Calculated properties

initially bare Rh(111), after adsorbing 16.1 Br per nm², 0.75 nm² cell by rev-vdW-DF2//r2SCAN+rVV10 (remark: a rebuilt layer, which a real surface needn't reach; r2SCAN+rVV10 missed its lab check on level shifts; r2SCAN+rVV10's magnetism here may be an artefact) => work function 6.63 eV, change in work function from the unmodified surface 1.18 eV